Computed values

Q: What does transition-state theory on r²SCAN+rVV10 give for the reaction N-H* + Hf(MeCp)2Me(OMe) → N-Hf(MeCp)2Me* + MeOH (Hf(MeCp)2Me(OMe) = methoxo(methyl)bis(methylcyclopentadienyl)hafnium) at a full inhibitor layer of acetic acid (bound by AcOH + NH2* → C2H3O2* + NH3; 4.3 per nm²) on non-crystalline Si₃N₄ with 4.3 surface NH₂ and 4.3 surface NH per square nanometer (1.16 nm² cell, gas at 10 Pa) (remark: not checked against measurements; a spectator ligand has slipped on or left its metal; its edge-sharing tetrahedra may be unusually reactive; one patch of a glass that a learned potential made; the slab has a lower form; with estimated vibrations)?
A: The Arrhenius activation energy of the surface reaction starting from the adsorbed state at 250 °C is 2.30 eV, the log10 of the pre-exponential factor for the reaction from the adsorbed state in s⁻¹ at 250 °C is 9.8, the log10 of the forward rate constant from the adsorbed state (s⁻¹) at 250 °C is -12.3, the log10 of the reverse rate constant in s⁻¹ at 250 °C is 10.2, the −k_B d ln k_des/d(1/T) of the gaseous product at 250 °C is 0.73 eV and the log10 of the pre-exponential factor for product desorption in s⁻¹ at 250 °C is 18.7.

Task: estimate the transition-state theory on HSE06-D3(BJ)//r²SCAN+rVV10 result for the reaction O-H* + Ru(tmm)(CO)3 → O-Ru(CO)3(tmm·H)* (Ru(tmm)(CO)3 = tricarbonyl(trimethylenemethane)ruthenium) at a full inhibitor layer of bis(dimethylamino)dimethylsilane (bound by SiMe2(NMe2)2 + H* → SiC4H12N* + C2H7N; 2.3 per nm²) on hydroxylated (1̄11) surface of monoclinic ZrO₂, with 4.5 bridging OH groups per nm² (1.33 nm² cell, gas at 10 Pa) (remark: not checked against measurements; from a constrained structure, not a true saddle; other bonds change too; the reference layer relaxed to a lower form; with estimated vibrations).
Answer: Arrhenius activation energy of the surface reaction starting from the adsorbed state at 250 °C 4.34 eV, log10 of the forward rate constant from the adsorbed state (s⁻¹) at 250 °C -28.6 and log10 of the fraction of impinging molecules that react at 250 °C -43.2

Q: What does transition-state theory on r²SCAN+rVV10 give for the reaction Hf(NMe2)4 → C8H23HfN4* + H* (by C-H scission; Hf(NMe2)4 = tetrakis(dimethylamido)hafnium) at a full inhibitor layer of methoxytrimethylsilane (bound by SiMe3(OMe) → SiC4H11O* + ½ H2; 2.5 per nm²), less one molecule per cell, on clean Ru(0001) surface (1.57 nm² cell, gas at 10 Pa) (remark: not checked against measurements; a higher saddle may lie on the way; an unconfirmed saddle; the inhibitors move aside, over an unknown barrier; with estimated vibrations)?
A: The Arrhenius activation energy of the surface reaction starting from the adsorbed state at 250 °C is 0.29 eV, the log10 of the pre-exponential factor for the reaction from the adsorbed state in s⁻¹ at 250 °C is 13.1, the log10 of the forward rate constant from the adsorbed state (s⁻¹) at 250 °C is 10.3 and the log10 of the fraction of impinging molecules that react at 250 °C is 0.0.

Task: estimate the transition-state theory on rev-vdW-DF2//r²SCAN+rVV10 result for the reaction O-H* + MoCl5 → O-MoCl4* + HCl at a full inhibitor layer of trimethoxy(phenyl)silane (bound by SiPh(OMe)3 + H* → SiC8H11O2* + CH4O; 2.1 per nm²) on amorphous SiO2 with 4.1 OH per nm² (1.45 nm² cell, gas at 10 Pa) (remark: not checked against measurements; an unconfirmed saddle; one patch of a glass that a learned potential made; the slab has a lower form; with estimated vibrations).
Answer: Arrhenius activation energy of the surface reaction starting from the adsorbed state at 400 °C 0.83 eV, log10 of the forward rate constant from the adsorbed state (s⁻¹) at 400 °C 5.5 and log10 of the fraction of impinging molecules that react at 400 °C -7.8